{"compound": "low-density amorphous InGaZnO4 (5.24 g/cm³)", "system": "Zn atom (bonded to 4 O; 2.80 Å from the defect) at interstitial H (charge +1; as a hydroxyl; nearest metals Ga at 2.4 Å, Ga at 2.5 Å, Ga at 2.5 Å, Ga at 2.6 Å and Zn at 2.8 Å)", "method": "LAK on r²SCAN geometries", "remark": "such values missed their lab check; a learned potential made the glass", "quadrupole coupling C_Q of ⁶⁷Zn [MHz]": 50.1}
{"compound": "amorphous InZnO_x (In/Zn = 1/3)", "system": "Zn atom (bonded to 4 O; 3.70 Å from the defect) at an O vacancy (charge 0; the missing O was bonded to 4 Zn; nearest metals Zn at 1.5 Å, Zn at 1.9 Å, Zn at 2.2 Å, Zn at 2.3 Å and Zn at 3.3 Å)", "method": "HSE06 on r²SCAN geometries", "remark": "such values missed their lab check; a learned potential made the glass; includes a lasting rearrangement of the glass; the sign means little, as η is near 1", "quadrupole coupling C_Q of ⁶⁷Zn [MHz]": 22.8}
{"compound": "amorphous In-Ga-Zn oxide (In:Ga:Zn = 1:1:2)", "system": "Zn atom (bonded to 4 O at 1.93 to 2.11 Å) (the higher in coupling of 2 such), defect-free, quenched sample 4", "method": "r2SCAN meta-GGA", "remark": "such values missed their lab check; a learned potential made the glass; the sign means little, as η is near 1", "quadrupole coupling C_Q of ⁶⁷Zn [MHz]": 18.3, "field-gradient asymmetry η": 0.93}
{"compound": "a-In–Ga–Zn–O with cation ratio In:Ga:Zn = 5:1:6", "system": "Zn atom (bonded to 4 O at 1.91 to 2.10 Å) (the lower in coupling of 2 such), sample 3, generated by quenching, no defect introduced", "method": "HSE06 on r²SCAN geometries", "remark": "such values missed their lab check; a learned potential made the glass", "quadrupole coupling C_Q of ⁶⁷Zn [MHz]": -22.6}
{"compound": "amorphous InZnO_x (In/Zn = 1/2)", "system": "Zn atom (bonded to 4 O; 3.13 Å from the defect) at interstitial H (charge -1; as H on metal; nearest metals Zn at 1.7 Å, Zn at 1.8 Å, In at 2.1 Å, Zn at 3.1 Å and Zn at 3.7 Å)", "method": "LAK on r²SCAN geometries", "remark": "such values missed their lab check; a learned potential made the glass; usually not the lowest form at this charge", "quadrupole coupling C_Q of ⁶⁷Zn [MHz]": 30.2}
{"compound": "a-In–Ga–Zn–O with cation ratio In:Ga:Zn = 1:3:6", "system": "Zn atom (bonded to 4 O at 1.91 to 2.04 Å), sample 1, generated by quenching, no defect introduced", "method": "HSE06 on r²SCAN geometries", "remark": "such values missed their lab check; a learned potential made the glass", "quadrupole coupling C_Q of ⁶⁷Zn [MHz]": 19.5}
{"compound": "amorphous Ga-Zn oxide (Ga:Zn = 1:5)", "system": "Zn atom (with a share of the trapped electrons; neighbours O at 1.94, 1.95 and 1.99 Å; nearest metal Zn at 2.58 Å; 2.07 Å from the defect) at an O vacancy (charge 0; the missing O was bonded to 4 Zn; nearest metals Zn at 1.5 Å, Zn at 1.7 Å, Zn at 2.0 Å, Zn at 2.1 Å and Zn at 2.8 Å)", "method": "HSE06 on r²SCAN geometries", "remark": "such values missed their lab check; a learned potential made the glass", "quadrupole coupling C_Q of ⁶⁷Zn [MHz]": 21.4, "field-gradient asymmetry η": 0.45}
{"compound": "amorphous In-Ga-Zn oxide (In:Ga:Zn = 2:1:3)", "system": "Zn atom (bonded to 4 O; 2.59 Å from the defect) at interstitial H (charge -1; as a hydroxyl; nearest metals Ga at 2.4 Å, Zn at 2.5 Å, Zn at 2.5 Å, In at 2.5 Å and Zn at 2.6 Å)", "method": "r2SCAN meta-GGA", "remark": "such values missed their lab check; a learned potential made the glass; it may ionize in a larger cell; metals trap two of the electrons, and in HSE06 such forms are almost never as stable as charge +1; includes a lasting rearrangement of the glass", "quadrupole coupling C_Q of ⁶⁷Zn [MHz]": -25.7, "field-gradient asymmetry η": 0.36}